Calculated properties

Formula, Space group, Functional, Result
CsLiZnS2, "I-4m2, No. 119", DFT (r2SCAN), Bader partial charge averaged over Cs sites 0.81 e; Bader partial charge averaged over Li sites 0.87 e; Bader partial charge averaged over Zn sites 0.87 e; Bader partial charge averaged over S sites -1.28 e
ScIrAs, P-62m, DFT (r2SCAN), mean imaginary part of the interband dielectric function from 800 to 2500 nm 24